DFT results

chalcopyrite AgInS2 in I-42d by DFT-PBEsol → heat of formation -0.44 eV per atom
C12Cl8N4S2 in C2/m by HSE06+D3(BJ) (remark: doubtful: it includes the strain energy of another functional's geometry) → heat of formation 0.27 eV per atom